First-principles data

According to isotropic Eliashberg theory in r²SCAN, Ti₃S₄ [P6₃/m, #176] (spin-orbit: if heavy) has a superconducting temperature by isotropic Eliashberg theory of 0.0 K.

According to r2SCAN, BiIn₂S₄ [P4/nnc, #126] has a shear modulus of 13 GPa and a Young's modulus of 33 GPa.

At the r²SCAN+U level, Ni₂SiO₄ spinel (temperature: 300) shows a share of the heat-carrying phonons' scattering that is by four-phonon collisions at 300 K by the Boltzmann equation in r2SCAN+U of 3.1 % and a free path beyond which half of the heat is carried at 300 K by the Boltzmann equation in r2SCAN+U of 128.0 nm.

According to r²SCAN+U, MgFe₂PtO₆ [R3, #146] has a shear modulus of 83 GPa and a Young's modulus of 217 GPa.

According to r²SCAN, from the Fermi surface, Pa₃Tc₂CoSn₃ [P6̄2m, #189] has a mean plasma frequency of 2.07 eV.

At the r2SCAN level, Li2MgTiO4 [Pc] (remark: without LO-TO splitting) shows a highest zone-center phonon of 767 cm⁻¹.

At the r2SCAN level, MgNi₄P₃ [P4/mmm, #123] shows a bulk modulus of 164 GPa.

At the r²SCAN+rVV10 level, CsRhTe₂ [P6₃/mmc, #194] shows a formation energy of -0.73 eV per atom.